Task: estimate the DFT (r2SCAN) result for Sn segregated at the Σ9 (221)[1-10] symmetric tilt grain boundary in fcc Au (X_Au substitutional at the GB, distance to GB plane 4.0 Å, one X atom per 0.77 nm²) (remark: this method missed its lab check).
Answer: segregation energy relative to a substitutional site in bulk Au (negative = favorable segregation) -0.11 eV